DFT results

ordered Ge0.5625Si0.4375 in Pm, #6, +2.4% biaxial strain in (100), no Poisson relaxation; GFN1-xTB (tight binding); energy difference ΔE with respect to the unstrained lattice 13.90 meV atom⁻¹; half-trace of the in-plane stress tensor (compression negative) 3.722 GPa
Zr3TiO8 in P-4m2, at 7.5 GPa; GGA-PBEsol; change in cell volume -3.627 %
GaInTeSe in Ima2, #46, +1% strain applied along the [100] axis; GGA-PBE; calculated energy gap 0.00 eV
Sn3GeSe4 in Pm, +0.5% biaxial strain in the (001) plane; rev-vdW-DF2; direction-averaged hole mass mh (harmonic mean) 0.264 m_e; energy difference ΔE with respect to the unstrained lattice 0.279 meV atom⁻¹; half-trace of the in-plane stress tensor (compression negative) 0.406 GPa